{"formula": "Co(0001) on a KCl(001) substrate", "xc": "r²SCAN+rVV10", "remark": "this method failed a lab check: a work of adhesion's change between two substrates", "work of separation [J/m²]": 0.410, "work of adhesion (at most twice the metal's surface energy) [J/m²]": 0.407, "contact angle [degrees]": 147}
{"formula": "Al3Sc(111) on a TaC(110) substrate", "xc": "r²SCAN+rVV10", "work of separation [J/m²]": 3.73, "work of adhesion (at most twice the metal's surface energy) [J/m²]": 3.00, "contact angle [degrees]": 0, "spacing [Å]": 1.92}
{"formula": "I-42d ZnSnAs2(110) on Pm-3m BaSnO3(110)", "xc": "r²SCAN+rVV10", "work of separation [J/m²]": 1.29, "shortest distance across [Å]": 2.00, "interface dipole [eV]": 0.722}
{"formula": "ScAl3(100) grown on Ba2Nb5O9(001)", "xc": "r²SCAN+rVV10", "work of separation [J/m²]": 1.95, "shortest distance across [Å]": 1.87, "contact potential [eV]": 1.39}
{"formula": "Au(100) grown on Na3OCl(100), fit 2", "xc": "r²SCAN+rVV10", "remark": "this method failed a lab check: work of separation", "work of separation [J/m²]": 1.03}
{"formula": "Fm-3m TiC(100) on I-4 ZnGa2Te4(100)", "xc": "r²SCAN+rVV10", "remark": "this method failed a lab check: work of separation", "work of separation [J/m²]": 0.259}
{"formula": "I4/mcm Mo5Si3(100) on P6/mmm YSi2(11-20)", "xc": "r²SCAN+rVV10", "work of separation [J/m²]": 3.10, "shortest distance across [Å]": 2.39, "contact potential [eV]": 0.541}
{"formula": "ZrTe3(001) grown on HfTe2(0001)", "xc": "r²SCAN+rVV10", "work of separation [J/m²]": 0.294, "shortest distance across [Å]": 3.82, "contact potential [eV]": 0.318}